When Mg on a lattice site in cubic elemental tantalum (Im$\bar{3}$m) is calculated with r2SCAN + defect scattering theory, the residual resistivity per atomic percent in the dilute limit is 5.33 μΩ cm per at.%.
When interstitial P in 4H-carborundum (4H polytype, +1 charge state, free-carrier scattering neglected, directionally averaged) is calculated with HSE06 (partly with r2SCAN force constants) + T-matrix and Boltzmann transport (remark: the same calculation in r2SCAN missed its lab check on dopants that give free carriers; the defect's scattering is probably a little low; from a small supercell, whose images affect the defect strongly), the lattice thermal conductivity at room temperature for a defect concentration of 1 × 10¹⁷ cm⁻³ is 469 W/m·K, the lattice thermal conductivity at room temperature for a defect concentration of 1 × 10¹⁸ cm⁻³ is 446 W/m·K, the phonon contribution to the thermal conductivity at room temperature with 1 × 10¹⁹ defects per cm³ is 333 W/m·K and the lattice thermal conductivity at room temperature for a defect concentration of 1 × 10²⁰ cm⁻³ is 162 W/m·K.
When cubic BaPtAs (P2$_{1}$3) (DFT-r2SCAN optimised crystal structure) is calculated with r2SCAN + spin-orbit coupling + Boltzmann transport with a constant relaxation time (remark: the same calculation in r2SCAN missed its lab check on Hall coefficients for a constant mean free path; without dispersion, so weakly bound layers or chains may lie too far apart; the mean Hall coefficient's sign depends on the scattering that is assumed), the ordinary R$_{H}$ at 295 K (low-field limit, negative if electron-like) is -7.24 ×10⁻¹⁰ m³/C.
When CH$_{4}$ on the clean rutile SnO$_{2}$(110) surface (associative (non-dissociative) adsorption at 0.78 nm⁻²) is calculated with HSE06-D3//r2SCAN+rVV10 (remark: depends on the slab's thickness), the electronic adsorption energy ΔE$_{ads}$, exothermic negative is -0.41 eV.
We ran scalar-relativistic r2SCAN on an isolated system of one neutral silver atom and one neutral antimony atom (most stable electronic state found within the spin-unrestricted approach) and found that its number of spin-up minus spin-down electrons with the atoms 0.9 Å apart is 0.00, its number of spin-up minus spin-down electrons with the atoms 1 Å apart is 0.00, its number of spin-up minus spin-down electrons with the atoms 1.1 Å apart is 0.00, its number of spin-up minus spin-down electrons with the atoms 1.2 Å apart is 2, its number of spin-up minus spin-down electrons with the atoms 1.3 Å apart is 2 and its number of spin-up minus spin-down electrons with the atoms 1.4 Å apart is 2.
When an O atom (bonded to 3 In; 3.08 Å from the defect) (the higher in coupling of 2 such) at an O vacancy holding one H (charge -1; as H on metal; the missing O was bonded to 3 In; nearest metals In at 2.1 Å, In at 2.4 Å, In at 2.5 Å, In at 3.2 Å and In at 3.6 Å) in amorphous In2O3 is calculated with LAK on r2SCAN geometries (remark: such values missed their lab check; a learned potential made the glass; it may ionize in a larger cell; metals trap two of the electrons, and in HSE06 such forms are almost never as stable as charge +1; includes a lasting rearrangement of the glass), the ¹⁷O QCC (C_Q) is 3.64 MHz.
When the reaction Hf(acac)4* → Hf vacancy + Hf(acac)4(g) at a top Hf atom (originally bonded to 4 O and 3 Cl) on chlorinated m-HfO$_{2}$($\bar{1}$11), Cl areal density 9.2 × 10¹⁴ cm⁻² (cell area 1.31 nm²) is calculated with HSE06-D3(BJ)//r2SCAN+rVV10 (remark: not checked against measurements; a state may be metastable; crowded by its periodic images; includes the strain of a crowded layer; may include a rearrangement of the surface), the desorption energy of the volatile etch product is 2.20 eV.
We ran DFT (r2SCAN) on Bi at the Zn position in wurtzite zinc monoxide (P6$_{3}$mc) (lowest-energy configuration for each charge state) (remark: not checked against measurements) and found that its lowest principal value of the elastic dipole tensor for q = +1, E$_{F}$ = E$_{VBM}$ (positive = expansive) is 13.7 eV, its elastic dipole tensor, middle principal component, q = +1, E$_{F}$ at VBM, positive if the defect expands the lattice is 14.6 eV and its maximum principal elastic dipole, charge +1, E$_{F}$ − E$_{VBM}$ = 0 (positive for expansion) is 14.6 eV.